rhombohedral manganese iridium boride (Mn3Ir9B4) [R3m]
functional: r²SCAN
magnetisation with spins free to turn: 0.00 T
lead of the lowest order, collinear or not, over parallel spins: 119 meV per magnetic atom

trigonal zinc manganese oxide (Zn3MnO4) [P3m1]
functional: r2SCAN+U
magnetisation with spins free to turn: 0.00 T
net moment per magnetic atom with spins free to turn: 0.00 μB

tetragonal lanthanum manganese silicide (LaMn2Si2) [I4/mmm]
functional: r²SCAN
magnetisation with spins free to turn: 0.50 T
lead of the lowest order, collinear or not, over parallel spins: 173 meV per magnetic atom

hexagonal manganese scandium oxide (MnScO3) [P63cm]
functional: r2SCAN+U
magnetisation with spins free to turn: 0.00 T
net moment per magnetic atom with spins free to turn: 0.00 μB

trigonal iron gallium nitride (FeGa3N4) [P3m1]
functional: r²SCAN
magnetisation with spins free to turn: 0.00 T
net moment per magnetic atom with spins free to turn: 0.00 μB

tetragonal lanthanum tantalum rhenium oxide (LaTaReO6) [P-4n2]
functional: r²SCAN
magnetisation with spins free to turn: 0.00 T
net moment per magnetic atom with spins free to turn: 0.00 μB

rhombohedral iron molybdenum oxide (Fe2MoO6) [R3m]
functional: r2SCAN+U
magnetisation with spins free to turn: 0.00 T
net moment per magnetic atom with spins free to turn: 0.00 μB

cubic iron iridium oxide (Fe3IrO6) [Ia-3]
functional: r²SCAN
magnetisation with spins free to turn: 0.00 T
lead of the lowest order, collinear or not, over parallel spins: 180 meV per magnetic atom

trigonal manganese iron fluoride (MnFeF6) [P-3]
functional: r2SCAN+U
magnetisation with spins free to turn: 0.34 T
net moment per magnetic atom with spins free to turn: 1.73 μB

trigonal potassium osmium niobium oxide (K3OsNb2O9) [P-3m1]
functional: r²SCAN
magnetisation with spins free to turn: 0.00 T
net moment per magnetic atom with spins free to turn: 0.00 μB

trigonal YMnScGaO6 [P31m]
functional: r²SCAN
magnetisation with spins free to turn: 0.00 T
net moment per magnetic atom with spins free to turn: 0.00 μB

trigonal Cu15Fe3Sc15GaAlTiO38N [P3]
functional: r2SCAN+U
magnetisation with spins free to turn: 0.00 T
lead of the lowest order, collinear or not, over parallel spins: 364 meV per magnetic atom